formula & space group & case & experiment & functional & computed band gap [eV] \\
\hline
(100)-oriented ordered Na$_{0.5}$Li$_{0.5}$C surface & No. 44 & film 8.1 angstroms in thickness & - & HSE06@PBE & 4.83 \\
hafnon (hafnium orthosilicate) & - & (110) slab, film 4.7 angstroms in thickness & bulk HfSiO4 (amorphous): band gap 6.0 eV & HSE06@PBE & 5.79 \\
(110)-oriented NiPdCoMn surface & No. 25 & film 6.5 angstroms in thickness & - & DFT (PBE) & 0.00 \\
MgZnSe2 & R3m & (11-20) surface, 8.2 Å film & - & DFT (LDA) & 2.15 \\
(100)-oriented ordered ZnS$_{0.8}$Te$_{0.2}$ surface & No. 119 & film 7.8 angstroms in thickness & - & hybrid DFT (HSE06) & 2.41 \\
AlYLuMg & No. 216 & - & - & DFT (PBEsol) & 0.00 \\
(100)-oriented PtIrGe$_{2}$ surface & No. 31 & film 3.7 angstroms in thickness & - & DFT (r2SCAN) & 0.00 \\
ordered In$_{1.5}$Ga$_{0.5}$AsN & No. 6 & - & - & DFT (PBEsol) & 0.00 \\
(0001)-oriented Sn$_{2}$Li$_{5}$ surface & No. 166 & film 19.8 angstroms in thickness & - & LDA (VWN) & 0.00 \\
(010)-oriented ordered Hf$_{0.5}$Ti$_{0.5}$O$_{2}$ surface & No. 18 & film 5.1 angstroms in thickness & Hf0.5Ti0.5O2 (orthorhombic, Pbcn): optical gap 3.42 eV (film, annealed, indirect allowed transition, XPS Hf:Ti 0.38:0.62, optical absorption) & revPBE & 3.06 \\
(11$\bar{2}$0)-oriented ordered Ga$_{0.75}$Al$_{0.25}$N surface & No. 156 & film 4.7 angstroms in thickness & Ga0.75Al0.25N (alloy): optical gap 4.2 eV (film, nanostructure, 10 K, approximate absorption edge, waveguide layer in GaN quantum dot heterostructure, photoluminescence excitation) & AM05 & 1.54 \\
GaCr$_{2}$Nb & No. 40 & - & - & RPBE & 0.00 \\